Calculated properties

Task: estimate the GGA-PBEsol result for V3Sr2O8 (space group C2/m).
Answer: E_form -2.69 eV per atom

Task: estimate the r²SCAN result for InCd2CuSe4 (space group Cm).
Answer: E_form -0.63 eV per atom

Task: estimate the SevenNet-l3i5 (machine-learned potential) result for Sc2TaNbO8 (space group P2).
Answer: E_form -3.10 eV per atom

Q: What does r2SCAN+SOC give for SnBa4 (space group I4/m)?
A: The E_form is -0.36 eV per atom.